First-principles data

We ran HSE06 on KIO₃ (space group #198) and found that its theoretical least direct gap is 5.46 eV. Experiment gives KIO3 (P1) an optical gap of 4.02 eV (single crystal, 298 K, optical absorption edge).